First-principles data

K3SH [Pm-3m] was studied in r2SCAN, where its elastic constant C44 equals 10.47 GPa, its Poisson's ratio (Hill average) equals 0.208, its longitudinal speed of sound in a polycrystal equals 4.447 km/s, its transverse speed of sound in a polycrystal equals 2.699 km/s and its elastic Debye temperature equals 301.6 K.

InGaAl₃P₅ (indium gallium aluminum phosphide) [R3m] was studied in GFN1-xTB (tight binding), where its elastic constant C44 equals 30.36 GPa, its Poisson's ratio (Hill average) equals 0.290, its Vickers hardness (empirical estimate) equals 5.173 GPa, its longitudinal speed of sound in a polycrystal equals 6.116 km/s, its transverse speed of sound in a polycrystal equals 3.328 km/s and its elastic Debye temperature equals 391.1 K.

Within EAM (force field), intermetallic Ta₂PtCu₃ [R3̄m] is found to have an elastic constant C44 of 48.17 GPa, a Poisson's ratio (Hill average) of 0.357, a longitudinal speed of sound in a polycrystal of 4.020 km/s, a transverse speed of sound in a polycrystal of 1.895 km/s and an elastic Debye temperature of 263.5 K.

Nb₄GePN₂ [P6̄m2] was studied in PET-OMat-S (machine-learned potential), where its elastic constant C44 equals 129.2 GPa, its Poisson's ratio (Hill average) equals 0.320, its longitudinal speed of sound in a polycrystal equals 6.385 km/s, its transverse speed of sound in a polycrystal equals 3.287 km/s and its elastic Debye temperature equals 454.5 K.

Within PBEsol, RbNa₂TaSe₄ (rubidium sodium tantalum selenide) [I4̄2m] is found to have an elastic constant C44 of 4.76 GPa.

Within HSE06, intermetallic ZrAuPb [P6̄m2] is found to have an elastic constant C44 of 40.00 GPa, a highest zone-centre vibration of the computed cell of 154.3 cm⁻¹, a Poisson's ratio (Hill average) of 0.344, a longitudinal speed of sound in a polycrystal of 3.497 km/s, a transverse speed of sound in a polycrystal of 1.706 km/s and an elastic Debye temperature of 204.6 K.

Within PET-OMat-S (machine-learned potential), Mg5Se4Te [R3m] is found to have an elastic constant C44 of 12.21 GPa, a Poisson's ratio (Hill average) of 0.344, a longitudinal speed of sound in a polycrystal of 4.292 km/s, a transverse speed of sound in a polycrystal of 2.095 km/s and an elastic Debye temperature of 229.7 K.

Within SevenNet-l3i5 (machine-learned potential), Li2BaTiO4 [I-42m] is found to have an elastic constant C44 of 23.70 GPa, a Poisson's ratio (Hill average) of 0.313, a longitudinal speed of sound in a polycrystal of 5.202 km/s, a transverse speed of sound in a polycrystal of 2.716 km/s and an elastic Debye temperature of 377.7 K.

Within PET-OMAD-S+D3(BJ) (machine-learned potential), CdHgZn₂Se₄ (cadmium mercury zinc selenide) [P3m1] is found to have an elastic constant C44 of 15.73 GPa, a Poisson's ratio (Hill average) of 0.364, a longitudinal speed of sound in a polycrystal of 3.604 km/s, a transverse speed of sound in a polycrystal of 1.668 km/s and an elastic Debye temperature of 192.6 K.

Within PBEsol, intermetallic LiIrIn₂ [Fm3̄m] is found to have an elastic constant C44 of 76.90 GPa, a Poisson's ratio (Hill average) of 0.336, a longitudinal speed of sound in a polycrystal of 4.078 km/s, a transverse speed of sound in a polycrystal of 2.026 km/s and an elastic Debye temperature of 264.6 K.

Hf2AlN [R-3m] was studied in SevenNet-0 (machine-learned potential), where its elastic constant C44 equals 48.11 GPa, its Poisson's ratio (Hill average) equals 0.351, its longitudinal speed of sound in a polycrystal equals 4.628 km/s, its transverse speed of sound in a polycrystal equals 2.219 km/s and its elastic Debye temperature equals 295.2 K.

Within GFN1-xTB (tight binding), In4NP2As [P-4m2] is found to have an elastic constant C44 of 23.31 GPa, a Poisson's ratio (Hill average) of 0.356, a Vickers hardness (empirical estimate) of 3.073 GPa, a longitudinal speed of sound in a polycrystal of 4.180 km/s, a transverse speed of sound in a polycrystal of 1.974 km/s and an elastic Debye temperature of 228.5 K.

Ba3ZnO4 [R-3c] was studied in rigid-ion Morse (force field), where its elastic constant C44 equals 25.14 GPa, its Poisson's ratio (Hill average) equals 0.283, its longitudinal speed of sound in a polycrystal equals 4.103 km/s, its transverse speed of sound in a polycrystal equals 2.255 km/s and its elastic Debye temperature equals 280.9 K.

MnHfN2 [P3m1] was studied in SevenNet-0 (machine-learned potential), where its elastic constant C44 equals 45.94 GPa, its Poisson's ratio (Hill average) equals 0.342, its longitudinal speed of sound in a polycrystal equals 5.311 km/s, its transverse speed of sound in a polycrystal equals 2.599 km/s and its elastic Debye temperature equals 377.2 K.

Ti₃TaC₂ (titanium tantalum carbide) [R3̄m] was studied in MACE-MPA-0 (machine-learned potential), where its elastic constant C44 equals 24.35 GPa, its Poisson's ratio (Hill average) equals 0.349, its longitudinal speed of sound in a polycrystal equals 5.678 km/s, its transverse speed of sound in a polycrystal equals 2.738 km/s and its elastic Debye temperature equals 386.5 K.

intermetallic Ti₂ZrZn₃ [P4/mmm] was studied in PBEsol, where its elastic constant C44 equals 96.17 GPa and its Poisson's ratio (Hill average) equals 0.320.

Within PET-OMat-S (machine-learned potential), intermetallic CoPt₂Sn [P4/mmm] (remark: not the ground state) is found to have an elastic constant C44 of 71.19 GPa, a Poisson's ratio (Hill average) of 0.314, a longitudinal speed of sound in a polycrystal of 4.132 km/s, a transverse speed of sound in a polycrystal of 2.154 km/s and an elastic Debye temperature of 287.4 K.

Within PBEsol, Be₂RuH₆ (beryllium ruthenium hydride) [Fm3̄m] is found to have an elastic constant C44 of 39.71 GPa, a Poisson's ratio (Hill average) of 0.362, a longitudinal speed of sound in a polycrystal of 6.458 km/s, a transverse speed of sound in a polycrystal of 3.004 km/s and an elastic Debye temperature of 556.1 K.

ScCoSi (scandium cobalt silicide) [P4/nmm] was studied in PET-OMat-S (machine-learned potential), where its elastic constant C44 equals 61.02 GPa, its Poisson's ratio (Hill average) equals 0.254, its longitudinal speed of sound in a polycrystal equals 6.742 km/s, its transverse speed of sound in a polycrystal equals 3.874 km/s and its elastic Debye temperature equals 516.9 K.

anti-CdI2-type dititanium oxide was studied in PET-OMAD-S (machine-learned potential), where its elastic constant C44 equals 105.3 GPa, its Poisson's ratio (Hill average) equals 0.260, its longitudinal speed of sound in a polycrystal equals 7.796 km/s, its transverse speed of sound in a polycrystal equals 4.441 km/s and its elastic Debye temperature equals 644.1 K.

Within PET-OMat-S (machine-learned potential), ZnAl4As4Se [R3m] is found to have an elastic constant C44 of 33.26 GPa, a Poisson's ratio (Hill average) of 0.253, a longitudinal speed of sound in a polycrystal of 5.409 km/s, a transverse speed of sound in a polycrystal of 3.111 km/s and an elastic Debye temperature of 358.7 K.

Within PET-OMat-S (machine-learned potential), intermetallic Nb₈Au [I4/mmm] is found to have an elastic constant C44 of 37.89 GPa, a Poisson's ratio (Hill average) of 0.386, a longitudinal speed of sound in a polycrystal of 4.948 km/s, a transverse speed of sound in a polycrystal of 2.132 km/s and an elastic Debye temperature of 272.5 K.

Within Stillinger-Weber (force field), Hg₂Cd₂SeTe₃ [P3m1] is found to have an elastic constant C44 of 16.46 GPa, a Poisson's ratio (Hill average) of 0.320, a longitudinal speed of sound in a polycrystal of 3.140 km/s, a transverse speed of sound in a polycrystal of 1.616 km/s and an elastic Debye temperature of 169.1 K.

ZrNiSi2 [P4/nmm] was studied in PET-OMAD-S (machine-learned potential), where its elastic constant C44 equals 122.8 GPa, its Poisson's ratio (Hill average) equals 0.231, its longitudinal speed of sound in a polycrystal equals 6.671 km/s, its transverse speed of sound in a polycrystal equals 3.945 km/s and its elastic Debye temperature equals 529.4 K.

Hf₃NbN₄ (hafnium niobium nitride) [I4/mmm] was studied in PET-OMAD-S (machine-learned potential), where its elastic constant C44 equals 93.87 GPa, its Poisson's ratio (Hill average) equals 0.269, its longitudinal speed of sound in a polycrystal equals 5.885 km/s, its transverse speed of sound in a polycrystal equals 3.307 km/s and its elastic Debye temperature equals 490.1 K.

BaLaHf₂O₅ (barium lanthanum hafnium oxide) [P4/mmm] was studied in MACE-MPA-0 (machine-learned potential), where its elastic constant C44 equals 60.84 GPa, its Poisson's ratio (Hill average) equals 0.301, its longitudinal speed of sound in a polycrystal equals 5.464 km/s, its transverse speed of sound in a polycrystal equals 2.917 km/s and its elastic Debye temperature equals 391.0 K.

Within MACE-MPA-0 (machine-learned potential), intermetallic LaPd₂Ga [R3̄m] is found to have an elastic constant C44 of 21.81 GPa, a Poisson's ratio (Hill average) of 0.346, a longitudinal speed of sound in a polycrystal of 3.707 km/s, a transverse speed of sound in a polycrystal of 1.798 km/s and an elastic Debye temperature of 217.1 K.

Within PET-OMat-S (machine-learned potential), intermetallic Mo₂NiAl₃ [R3̄m] is found to have an elastic constant C44 of 106.0 GPa, a Poisson's ratio (Hill average) of 0.219, a longitudinal speed of sound in a polycrystal of 6.815 km/s, a transverse speed of sound in a polycrystal of 4.090 km/s and an elastic Debye temperature of 558.6 K.

Within PET-OMAD-S (machine-learned potential), Al5PSb4 [R3m] is found to have an elastic constant C44 of 25.24 GPa, a Poisson's ratio (Hill average) of 0.279, a Vickers hardness (empirical estimate) of 4.278 GPa, a longitudinal speed of sound in a polycrystal of 4.819 km/s, a transverse speed of sound in a polycrystal of 2.668 km/s and an elastic Debye temperature of 294.1 K.

Within PET-MAD-S 1.6 (machine-learned potential), Mg₃Pb₄S₇ (magnesium lead sulfide) [R3̄m] is found to have an elastic constant C44 of 46.09 GPa, a Poisson's ratio (Hill average) of 0.266, a longitudinal speed of sound in a polycrystal of 4.338 km/s, a transverse speed of sound in a polycrystal of 2.449 km/s and an elastic Debye temperature of 286.5 K.

LuYRu2Si2 [P4mm] was studied in PET-OMat-S (machine-learned potential), where its elastic constant C44 equals 41.05 GPa, its Poisson's ratio (Hill average) equals 0.271, its longitudinal speed of sound in a polycrystal equals 4.786 km/s, its transverse speed of sound in a polycrystal equals 2.682 km/s and its elastic Debye temperature equals 333.2 K.

Within MACE-MPA-0 (machine-learned potential), intermetallic Ca₂Co₃Pt [R3̄m] is found to have an elastic constant C44 of 39.45 GPa, a Poisson's ratio (Hill average) of 0.314, a longitudinal speed of sound in a polycrystal of 4.393 km/s, a transverse speed of sound in a polycrystal of 2.287 km/s and an elastic Debye temperature of 299.1 K.